DFT results

Formula; Space group; Case; Method; Remark; Result
LiO6ScTi2; Pmc21; -; r2SCAN; -; "theoretical width of the largest electronic gap close to E_F 3.669 eV; theoretical energy of the lowest unoccupied state relative to the highest occupied state 3.669 eV"
MgGa2; -; (0001) film, about 10 Å thick, with Al for the outermost Ga; TASK; doubtful; electron work function 4.51 eV
CaInLaZn (110) surface; F-43m; 10.7 Å slab; vdW-DF3-opt1; doubtful: it includes the strain energy of another functional's geometry; surface energy γ 0.88 J m⁻²
Al6As5Sb; Pmm2; neutral antisite Al on the Sb sublattice, simulation box of 72 atoms; r2SCAN+D3(BJ); doubtful: the moment doesn't fit the electron count, so bands are partly filled on this k-mesh; theoretical energy of the lowest unoccupied state relative to the highest occupied state 0.000 eV
AgGa12Y3; P4/mmm; -; PBEsol; -; density of states within about 0.4 eV of the Fermi energy 0.338 states/eV per atom
CuNi2S5Te; Cm; -; r2SCAN+D3(BJ); -; volume 16.6 Å³ per atom
Ca3MgO4; Pmmm; Au substituting for Mg, sublattice concentration 1/4; PBEsol; -; substitution energy 5.42 eV
HfWTi3C5; R3m; neutral Ti-on-W antisite, 40-atom cell, from the pure elements; TM; doubtful: it includes the strain energy of another functional's geometry; formation enthalpy -2.09 eV
C12Ca; P6/mmm; -; r2SCAN+D3(BJ); -; "a-axis lattice constant 4.291 Å; mass density 2.503 g cm⁻³; average nearest-neighbor distance 1.524 Å"
Ba4Ca2Sr; R-3m; Ta substituting for Ca, 25% Ta doping; LDA; -; density of states within about 0.4 eV of the Fermi energy 1.679 states/eV per atom
CaNO2Ta; Pmc21; -; r2SCAN; -; formation energy from the elements -2.67 eV/atom
Nb3Te8V; R-3m; -; HSE06+D3(BJ); not the ground state; "density of states within about 0.4 eV of the Fermi energy 0.285 states/eV per atom; spin polarisation of the electronic states near the Fermi level 2.72 %; max. atomic spin moment m_s 2.414 μB"